First-principles data

Ti<sub>3</sub>Se<sub>2</sub> (I4/mmm, no. 139) was studied in rVV10, where its min. optical phonon freq. at Γ (imag. as negative) equals 80.49 cm-1.
Within r²SCAN, Cd<sub>2</sub>OSe (I-42d, no. 122) is found to have a computed band gap E<sub>g</sub> of 0.28 eV.